Simulation summary

Calculations on delafossite LaCuO2 (+1.5% biaxial strain parallel to (0001)) with GGA-PBE yield a strain-induced change in total energy of 4.111 meV/atom and an average in-plane stress (σ_xx + σ_yy)/2 (tensile > 0) of 2.345 GPa.